crystal; space group; system; method; remark; result
CaYPd4Ga2; P-6m2; neutral Ga vacancy, 32-atom cell; HSE06; -; average DOS within approximately ±0.4 eV of the Fermi level 0.371 states/eV per atom
(1 1 0)-oriented VRuCoGa surface; P4mm; 4.2 Å film; PBEsol; -; net spin moment 0.00 μ_B/atom
MgLaSi2; I41/amd; Gd dopant on a La site, 1 in 8; PBEsol; -; "length of lattice vector a 4.260 Å; lattice parameter c 36.71 Å; average of the 14 shortest interatomic distances from the doping site 3.292 Å; change in cell volume per atom -0.842 %"
CdPtRh2O6; Cmmm; S dopant on an O site (2-fold site), 1 in 24; SCAN+rVV10; -; average DOS within approximately ±0.4 eV of the Fermi level 0.581 states/eV per atom
Hg5Zn2Se7; P1; As dopant on a Se site (site 2 of 4), 1 in 14; mBEEF; doubtful: it includes the strain energy of another functional's geometry; energy of substitution 1.23 eV
Al6PAs3Sb2; Pm; -; PBEsol; -; bulk modulus 66 GPa
D022 NbAl3; -; Mg dopant on a Nb site, 1 in 9; r2SCAN+SOC; -; energy of substitution 2.80 eV
LaTa2Ir2; I4/mmm; -; PBEsol; -; average DOS within approximately ±0.4 eV of the Fermi level 0.615 states/eV per atom